According to revTPSS, a (010)-oriented surface of orthorhombic scandium indium aluminum nitride (Sc3InAlN5) (space group Imm2, #44) (4.5 Å film) has a conduction band minimum below the vacuum level of 2.66 eV.

According to PBE+rVV10L, a (100)-oriented surface of tetragonal cadmium zinc sulfide (CdZn2S3) (space group I-4m2, #119) (3.9 Å film) has a conduction band minimum below the vacuum level of 3.64 eV.

At the PBE0@PBE level, a (100)-oriented surface of monoclinic ordered Hf0.5Zr0.5O2 (space group P2_1, #4) (15.3 Å film) shows a conduction band minimum below the vacuum level of 2.72 eV.

According to rSCAN, a two-dimensional (2D) nanosheet of 4H-SnS2 (space group P6_3mc, #186) (1 layer) has a conduction band minimum below the vacuum level of 5.26 eV. In experiments on SnS2 (P-3m1), the electron affinity is 4.2 eV.

According to WC, a two-dimensional (2D) nanosheet of monoclinic NbAlN2Br2 (space group Pm, #6) (1 layer) has a conduction band minimum below the vacuum level of 4.50 eV.

According to DFT-PBEsol, a (11-20)-oriented surface of rhombohedral aluminum oxide (Al2O3) (space group R-3, #148) (9.6 Å film) has a conduction band minimum below the vacuum level of 3.72 eV. As measured, Al2O3 (phase not stated) has an electron affinity of 1 eV.

At the DFT-PBEsol level, a (010)-oriented surface of monoclinic ordered Sn0.5Si0.5O2 (space group Pc, #7) (10.7 Å film) shows a conduction band minimum below the vacuum level of 5.25 eV.

According to HSE06@PBE, the (11-20) surface of InAlPSb (space group R3m) (10.8 Å film) has a conduction band minimum below the vacuum level of 3.93 eV.

At the DFT-r2SCAN level, a (010)-oriented surface of monoclinic Ga4InAlP4As2 (space group Cm, #8) (11.9 Å film) shows a conduction band minimum below the vacuum level of 4.35 eV.

At the optB88-vdW level, a (0001)-oriented surface of rhombohedral rhodium oxide (Rh2O3) (space group R-3c, #167) (6.9 Å film) shows a conduction band minimum below the vacuum level of 4.82 eV.

According to DFT-PBE, a (010)-oriented surface of monoclinic GeSi2N4 (space group P2_1/m, #11) (7.5 Å film) has a conduction band minimum below the vacuum level of 4.87 eV.

According to DFT-PBE, the (11-20) surface of CaCuP (space group P63/mmc) (8.0 Å film) has a conduction band minimum below the vacuum level of 2.89 eV.